Compound & Case & Theory & Au self-force constant (same in all directions) [eV/Å²] \\
\hline
3C-SiC & point defect Au_Si, charge-neutral, N↑ − N↓ = 3 & r²SCAN & 12.6 \\